An O atom (bonded to 1 Ga and 3 Zn; 3.32 Å from the defect) at interstitial H (charge -1; as a hydroxyl; nearest metals Ga at 2.3 Å, Zn at 2.4 Å, Zn at 2.6 Å, Zn at 2.7 Å and Zn at 3.0 Å) in amorphous Ga-Zn oxide (Ga:Zn = 1:2) was studied in DFT-r2SCAN (remark: such values missed their lab check; a learned potential made the glass; metals trap two of the electrons, and in HSE06 such forms are almost never as stable as charge +1; includes a lasting rearrangement of the glass), where its electric quadrupole coupling constant C_Q of the O-17 nucleus equals -1.88 MHz and its ηQ equals 0.22. Within r2SCAN with semicore states, an O atom (bonded to 4 Zn at 1.85 to 2.06 Å) in amorphous Ga-Zn oxide (Ga:Zn = 1:5) (defect-free, quenched sample 3) (remark: such values missed their lab check; a learned potential made the glass) is found to have an electric quadrupole coupling constant C_Q of the O-17 nucleus of 1.93 MHz. Within LAK on r2SCAN geometries, an O atom (of a hydroxyl; neighbours In at 2.18 Å (which has 6 O), In at 2.25 Å (6 O); H at 0.967 Å; 0.97 Å from the defect) at interstitial H (charge +1; as a hydroxyl; nearest metals In at 2.7 Å, In at 2.8 Å, In at 3.0 Å, Ga at 3.2 Å and Ga at 3.3 Å) in InGaZnO₄ in a low-density amorphous state at 5.53 g/cm³ (remark: such values missed their lab check; a learned potential made the glass; includes a lasting rearrangement of the glass) is found to have an electric quadrupole coupling constant C_Q of the O-17 nucleus of -7.08 MHz and a ηQ of 0.40. Within LAK on r2SCAN geometries, an O atom (bonded to 4 In at 2.13 to 2.48 Å) in amorphous In-Zn mixed oxide with a molar In-to-Zn ratio of 2:1 (pristine, quenched model 8) (remark: such values missed their lab check; a learned potential made the glass) is found to have an electric quadrupole coupling constant C_Q of the O-17 nucleus of 3.27 MHz. An O atom (bonded to 1 Ga and 3 Zn; 3.58 Å from the defect) at interstitial H (charge +1; as a hydroxyl; nearest metals Zn at 2.5 Å, Ga at 2.7 Å, In at 2.8 Å, Zn at 3.0 Å and Zn at 3.1 Å) in amorphous In-Ga-Zn oxide (In:Ga:Zn = 1:3:6) was studied in HSE06 on r2SCAN geometries (remark: such values missed their lab check; a learned potential made the glass; the sign means little, as η is near 1), where its electric quadrupole coupling constant C_Q of the O-17 nucleus equals -2.93 MHz. Within LAK on r2SCAN geometries, an O atom (bonded to 3 In and 1 Zn; 3.25 Å from the defect) at an O vacancy with one H 3.9 Å away (charge -1; as H on metal; the missing O was bonded to 2 In and 1 Zn; the metals nearest to the vacant site are Ga at 1.1 Å, Zn at 1.8 Å, Zn at 2.0 Å, In at 3.3 Å and Zn at 3.4 Å) in amorphous In-Ga-Zn oxide (In:Ga:Zn = 3:1:1) (remark: such values missed their lab check; a learned potential made the glass; it may ionize in a larger cell; metals trap two of the electrons, and in HSE06 such forms are almost never as stable as charge +1; the sign means little, as η is near 1) is found to have an electric quadrupole coupling constant C_Q of the O-17 nucleus of -1.18 MHz. Within LAK on r2SCAN geometries, an O atom (bonded to 3 Ga; 3.88 Å from the defect) at interstitial H (charge +1; as a hydroxyl; nearest metals Ga at 2.2 Å, Ga at 2.5 Å, In at 2.6 Å, Ga at 2.8 Å and Ga at 3.0 Å) in amorphous In-Ga mixed oxide with a molar In-to-Ga ratio of 1:5 (remark: such values missed their lab check; a learned potential made the glass) is found to have an electric quadrupole coupling constant C_Q of the O-17 nucleus of 4.55 MHz. Within HSE06 on r2SCAN geometries, an O atom (bonded to 4 In; 2.81 Å from the defect) at interstitial H (charge +1; as a hydroxyl; nearest metals In at 2.5 Å, In at 2.6 Å, Ga at 2.6 Å, In at 3.0 Å and In at 3.3 Å) in amorphous In-Ga mixed oxide with a molar In-to-Ga ratio of 2:1 (remark: such values missed their lab check; a learned potential made the glass) is found to have an electric quadrupole coupling constant C_Q of the O-17 nucleus of 2.49 MHz. An O atom (bonded to 2 In and 1 Ga; 3.64 Å from the defect) at an O vacancy (charge 0; the missing O was bonded to 4 In; nearest metals In at 1.9 Å, In at 2.2 Å, In at 2.3 Å, In at 2.7 Å and In at 3.9 Å) in non-crystalline In–Ga–Zn oxide with [In]:[Ga]:[Zn] = 4:1:1 was studied in LAK on r2SCAN geometries (remark: such values missed their lab check; a learned potential made the glass), where its electric quadrupole coupling constant C_Q of the O-17 nucleus equals 5.73 MHz. Within LAK on r2SCAN geometries, an O atom (bonded to 2 In and 1 Ga; 3.27 Å from the defect) at an O vacancy holding one H (charge +1; as H on metal; the missing O was bonded to 2 In and 1 Ga; nearest metals Ga at 1.8 Å, In at 2.2 Å, In at 2.3 Å, In at 3.6 Å and Ga at 3.7 Å) in non-crystalline In–Ga–Zn oxide with [In]:[Ga]:[Zn] = 3:2:1 (remark: such values missed their lab check; a learned potential made the glass) is found to have an electric quadrupole coupling constant C_Q of the O-17 nucleus of 5.16 MHz. An O atom (bonded to 2 Ga and 2 Zn at 1.82 to 2.24 Å) in amorphous Ga-Zn oxide (Ga:Zn = 5:1) (defect-free, quenched sample 4) was studied in LAK on r2SCAN geometries (remark: such values missed their lab check; a learned potential made the glass), where its electric quadrupole coupling constant C_Q of the O-17 nucleus equals 2.57 MHz. An O atom (bonded to 2 Ga and 1 Zn; 2.81 Å from the defect) at an O vacancy holding two H (charge 0; as two H on metals; the missing O was bonded to 2 Ga and 2 Zn; nearest metals Zn at 1.7 Å, Ga at 2.0 Å, Ga at 2.2 Å, Zn at 2.4 Å and Zn at 3.5 Å) in amorphous Ga-Zn mixed oxide with a molar Ga-to-Zn ratio of 2:1 was studied in DFT-r2SCAN (remark: such values missed their lab check; a learned potential made the glass; the sign means little, as η is near 1), where its electric quadrupole coupling constant C_Q of the O-17 nucleus equals 4.95 MHz and its ηQ equals 0.90. An O atom (bonded to 2 Ga and 1 Zn; 3.94 Å from the defect) at an O vacancy holding one H (charge -1; as H on metal; the missing O was bonded to 1 In and 2 Ga; nearest metals In at 1.7 Å, Ga at 1.9 Å, Ga at 1.9 Å, Ga at 3.2 Å and Ga at 3.6 Å) in non-crystalline In–Ga–Zn oxide with [In]:[Ga]:[Zn] = 1:4:1 was studied in LAK on r2SCAN geometries (remark: such values missed their lab check; a learned potential made the glass; metals trap two of the electrons, and in HSE06 such forms are almost never as stable as charge +1; the sign means little, as η is near 1), where its electric quadrupole coupling constant C_Q of the O-17 nucleus equals -4.59 MHz. Within DFT-r2SCAN, an O atom (bonded to 1 In and 3 Zn; 2.62 Å from the defect) at interstitial H (charge +1; as a hydroxyl; nearest metals Zn at 2.5 Å, Zn at 2.5 Å, Zn at 2.5 Å, In at 2.7 Å and In at 2.8 Å) in amorphous In-Zn oxide (In:Zn = 1:1) (remark: such values missed their lab check; a learned potential made the glass; includes a lasting rearrangement of the glass) is found to have an electric quadrupole coupling constant C_Q of the O-17 nucleus of 2.31 MHz and a ηQ of 0.53. An O atom (bonded to 1 In and 3 Ga; to 1 In and 2 Ga without the defect; 3.41 Å from the defect) at interstitial H (charge -1; as a hydroxyl; nearest metals Ga at 2.3 Å, Ga at 2.5 Å, In at 2.6 Å, Ga at 2.6 Å and In at 2.9 Å) in amorphous In-Ga mixed oxide with a molar In-to-Ga ratio of 1:1 was studied in HSE06 on r2SCAN geometries (remark: such values missed their lab check; a learned potential made the glass; metals trap two of the electrons, and in HSE06 such forms are almost never as stable as charge +1; includes a lasting rearrangement of the glass), where its electric quadrupole coupling constant C_Q of the O-17 nucleus equals -2.87 MHz. An O atom (bonded to 1 In and 3 Zn; 3.52 Å from the defect) at interstitial H (charge +1; as a hydroxyl; nearest metals In at 2.7 Å, In at 2.8 Å, Zn at 2.8 Å, Zn at 2.8 Å and Ga at 3.1 Å) in non-crystalline In–Ga–Zn oxide with [In]:[Ga]:[Zn] = 2:1:3 was studied in HSE06 on r2SCAN geometries (remark: such values missed their lab check; a learned potential made the glass; includes a lasting rearrangement of the glass), where its electric quadrupole coupling constant C_Q of the O-17 nucleus equals -1.87 MHz. An O atom (bonded to 4 Ga; 2.57 Å from the defect) at interstitial H (charge -1; as H on metal; nearest metals Ga at 1.5 Å, Ga at 2.2 Å, Ga at 2.7 Å, Ga at 2.8 Å and Ga at 2.9 Å) in Ga₂O₃ in the amorphous phase was studied in LAK on r2SCAN geometries (remark: such values missed their lab check; a learned potential made the glass; usually not the lowest form at this charge), where its electric quadrupole coupling constant C_Q of the O-17 nucleus equals 2.25 MHz. An O atom (bonded to 2 Ga and 2 Zn; to 1 Ga and 2 Zn without the defect; 3.63 Å from the defect) at interstitial H (charge -1; as a hydroxyl; nearest metals Zn at 2.4 Å, Zn at 2.4 Å, Zn at 2.5 Å, Zn at 2.6 Å and Ga at 2.7 Å) in amorphous Ga-Zn mixed oxide with a molar Ga-to-Zn ratio of 1:1 was studied in HSE06 on r2SCAN geometries (remark: such values missed their lab check; a learned potential made the glass; metals trap two of the electrons; includes a lasting rearrangement of the glass), where its electric quadrupole coupling constant C_Q of the O-17 nucleus equals 1.76 MHz. Within DFT-r2SCAN, an O atom (bonded to 1 In and 2 Ga; 3.01 Å from the defect) at an O vacancy holding two H (charge +2; as one H on metal and a hydroxyl; the missing O was bonded to 2 In and 1 Ga; nearest metals Ga at 1.9 Å, In at 2.7 Å, Ga at 3.0 Å, Ga at 3.2 Å and In at 3.4 Å) in amorphous In-Ga mixed oxide with a molar In-to-Ga ratio of 1:2 (remark: such values missed their lab check; a learned potential made the glass) is found to have an electric quadrupole coupling constant C_Q of the O-17 nucleus of 5.01 MHz and a ηQ of 0.78. Within LAK on r2SCAN geometries, an O atom (bonded to 2 In and 2 Zn; 2.83 Å from the defect) at interstitial H (charge -1; as H on metal; nearest metals Zn at 1.7 Å, Zn at 1.8 Å, Zn at 2.9 Å, Zn at 2.9 Å and In at 3.1 Å) in non-crystalline In–Ga–Zn oxide with [In]:[Ga]:[Zn] = 5:1:6 (remark: such values missed their lab check; a learned potential made the glass; usually not the lowest form at this charge) is found to have an electric quadrupole coupling constant C_Q of the O-17 nucleus of -3.53 MHz. An O atom (bonded to 2 In and 1 Zn; 1.75 Å from the defect) at interstitial H (charge -1; as a hydroxyl; nearest metals In at 2.6 Å, In at 2.6 Å, In at 2.7 Å, Zn at 2.9 Å and In at 2.9 Å) in amorphous In-Zn oxide (In:Zn = 5:1) was studied in DFT-r2SCAN (remark: such values missed their lab check; a learned potential made the glass; it may ionize in a larger cell; metals trap two of the electrons, and in HSE06 such forms are almost never as stable as charge +1; includes a lasting rearrangement of the glass), where its electric quadrupole coupling constant C_Q of the O-17 nucleus equals 3.17 MHz and its ηQ equals 0.53. An O atom (bonded to 1 In and 3 Zn at 1.95 to 2.11 Å) in amorphous In-Zn mixed oxide with a molar In-to-Zn ratio of 1:3 (pristine, quenched model 7) was studied in r2SCAN with semicore states (remark: such values missed their lab check; a learned potential made the glass), where its electric quadrupole coupling constant C_Q of the O-17 nucleus equals -1.75 MHz. Within LAK on r2SCAN geometries, an O atom (bonded to 1 In, 2 Ga and 1 Zn; 2.90 Å from the defect) at interstitial H (charge -1; as H on metal; nearest metals In at 1.8 Å, In at 2.1 Å, Ga at 2.7 Å, Ga at 2.8 Å and In at 3.2 Å) in non-crystalline In–Ga–Zn oxide with [In]:[Ga]:[Zn] = 2:3:1 (remark: such values missed their lab check; a learned potential made the glass; the structure isn't a minimum in HSE06; usually not the lowest form at this charge; includes a lasting rearrangement of the glass; the sign means little, as η is near 1) is found to have an electric quadrupole coupling constant C_Q of the O-17 nucleus of -2.52 MHz. An O atom (bonded to 4 In; 3.38 Å from the defect) at an O vacancy with one H 2.5 Å away (charge -1; as H on metal; the missing O was bonded to 3 In; the metals nearest to the vacant site are In at 1.7 Å, In at 2.0 Å, In at 2.5 Å, In at 3.3 Å and In at 4.0 Å) in In₂O₃ in the amorphous phase was studied in HSE06 on r2SCAN geometries (remark: such values missed their lab check; a learned potential made the glass; it may ionize in a larger cell; metals trap two of the electrons, and in HSE06 such forms are almost never as stable as charge +1), where its electric quadrupole coupling constant C_Q of the O-17 nucleus equals 2.73 MHz.